Calculated properties

amorphous InGaZnO4 cooled from the melt at 270 K/ps, O atom (bonded to 2 Ga and 1 Zn; 2.84 Å from the defect) at interstitial H (charge -1; as a hydroxyl; nearest metals Ga at 2.6 Å, Zn at 2.6 Å, Ga at 2.7 Å, Zn at 2.7 Å and In at 3.0 Å); HSE06 on r2SCAN geometries (remark: such values missed their lab check; a learned potential made the glass; it may ionize in a larger cell; metals trap two of the electrons, and in HSE06 such forms are almost never as stable as charge +1; includes a lasting rearrangement of the glass); quadrupole coupling C_Q of ¹⁷O 6.06 MHz